When ZnIn2S4 (space group I-42m) is calculated with r2SCAN+SOC, the valence spin splitting is 0.00 meV and the conduction spin splitting is 0.00 meV.

We ran r2SCAN+SOC on Bi4Cs6O9 (space group P-1, #2) and found that its valence spin splitting is 0.00 meV, its valence spin splitting coefficient α is 0.00 eV Å, its conduction spin splitting is 0.00 meV and its conduction spin splitting coefficient α is 0.00 eV Å.

We ran r2SCAN+SOC on Li2Mg[B6O7(OH)6]2·2H2O (space group P-1, #2) and found that its valence spin splitting is 0.00 meV, its valence spin splitting coefficient α is 0.00 eV Å, its conduction spin splitting is 0.00 meV and its conduction spin splitting coefficient α is 0.00 eV Å.

When SnSiF6 (space group Fm-3m, #225) is calculated with r2SCAN+SOC, the valence spin splitting is 0.00 meV, the valence spin splitting coefficient α is 0.00 eV Å, the conduction spin splitting is 0.00 meV and the conduction spin splitting coefficient α is 0.00 eV Å.

We ran r2SCAN+SOC on Hg2BiK3O6 (space group C2/m, #12) and found that its valence spin splitting is 0.00 meV, its valence spin splitting coefficient α is 0.00 eV Å, its conduction spin splitting is 0.00 meV and its conduction spin splitting coefficient α is 0.00 eV Å.

We ran r2SCAN+SOC on ZnCdO2 (space group Cmc2_1, #36) and found that its valence spin splitting is 0.00 meV, its conduction spin splitting is 0.00 meV and its conduction spin splitting coefficient α is 0.06 eV Å.

When BaSb (space group P-6m2, #187) is calculated with r2SCAN+SOC, the valence spin splitting is 0.00 meV and the conduction spin splitting is 0.00 meV.

When cubic caesium tin chloride (space group Pm-3m, #221) is calculated with r2SCAN+SOC, the valence spin splitting is 0.00 meV, the valence spin splitting coefficient α is 0.00 eV Å, the conduction split off energy is 0.50 eV, the conduction spin splitting is 0.00 meV and the conduction spin splitting coefficient α is 0.00 eV Å.

When AcIn2KBr6 (space group R3, #146) is calculated with r2SCAN+SOC, the valence spin splitting is 20 meV, the valence spin splitting coefficient α is 0.09 eV Å and the conduction spin splitting is 68 meV.

We ran r2SCAN+SOC on dibarium titanate (space group I4/mmm, #139) and found that its valence spin splitting is 0.00 meV, its valence spin splitting coefficient α is 0.00 eV Å, its conduction spin splitting is 0.00 meV and its conduction spin splitting coefficient α is 0.00 eV Å.

We ran r2SCAN+SOC on K2NaLiO2 (space group Ibam) and found that its valence spin splitting is 0.00 meV, its valence spin splitting coefficient α is 0.00 eV Å, its conduction spin splitting is 0.00 meV and its conduction spin splitting coefficient α is 0.00 eV Å.

When epsilon-VO(PO4) (space group Cc) is calculated with r2SCAN+SOC, the valence spin splitting is 0.00 meV and the conduction spin splitting is 0.00 meV.

When dizinc stannate (space group P4_122, #91) is calculated with r2SCAN+SOC, the valence spin splitting is 3 meV and the conduction spin splitting is 0.00 meV.

When C12H13N3O4S (space group P-1, #2) is calculated with r2SCAN+SOC, the valence spin splitting is 0.00 meV, the valence spin splitting coefficient α is 0.00 eV Å, the conduction spin splitting is 0.00 meV and the conduction spin splitting coefficient α is 0.00 eV Å.

When C12H12B2F4N4O (space group P2_1, #4) is calculated with r2SCAN+SOC, the valence spin splitting is 0.00 meV and the conduction spin splitting is 0.00 meV.

We ran r2SCAN+SOC on Cs2RbTlBi2 (space group Ibam) and found that its valence spin splitting is 0.00 meV, its valence spin splitting coefficient α is 0.00 eV Å, its conduction spin splitting is 0.00 meV and its conduction spin splitting coefficient α is 0.00 eV Å.